{"compound": "monoclinic La4B2CI5", "space_group": "C2/m, #12", "method": "r2SCAN+rVV10", "stiffness coefficient c44 [GPa]": 17.8, "stiffness coefficient c55 [GPa]": 21.2, "stiffness coefficient c66 [GPa]": 13.3, "stiffness coefficient c15 [GPa]": 1.8, "stiffness coefficient c25 [GPa]": -9.0, "stiffness coefficient c35 [GPa]": 1.1}